Simulation summary

Q: What does r2SCAN give for a Zn atom (bonded to 4 O; 2.46 Å from the defect) at interstitial H (charge -1; as a hydroxyl; nearest metals Zn at 2.3 Å, Zn at 2.5 Å, In at 2.6 Å, In at 2.6 Å and Ga at 3.0 Å) in amorphous InGaZnO4 (cooled at 3 K/ps) (remark: such values missed their lab check; a learned potential made the glass; it may ionize in a larger cell; metals trap two of the electrons, and in HSE06 such forms are almost never as stable as charge +1)?
A: The quadrupole coupling C_Q of ⁶⁷Zn is -23.0 MHz and the field-gradient asymmetry η is 0.75.